CHNH* dissociation to HCN* + H* at the (10-15) surface of ruthenium / harmonic transition-state theory on optB88-vdW//rev-vdW-DF2 (remark: the same calculation in rev-vdW-DF2 missed its lab check on barriers) / log₁₀ of the forward rate constant k$_f$ (s⁻¹) at 200 °C: 3.4 / log₁₀ of the forward rate constant k$_f$ (s⁻¹) at 300 °C: 5.2 / log₁₀ of the forward rate constant k$_f$ (s⁻¹) at 400 °C: 6.4 / log10(k$_{rev}$/s⁻¹) at 300 °C, per site at unit coverages: 0.5
surface dissociation step SiHF* + * → SiH* + F* on Co/Si-terminated CoSi(100) / harmonic transition-state theory on RPBE//rev-vdW-DF2 / log₁₀ of the forward rate constant k$_f$ (s⁻¹) at 200 °C: 6.3 / log₁₀ of the forward rate constant k$_f$ (s⁻¹) at 300 °C: 7.4 / log₁₀ of the forward rate constant k$_f$ (s⁻¹) at 400 °C: 8.3 / log10(k$_{rev}$/s⁻¹) at 300 °C, per site at unit coverages: 9.1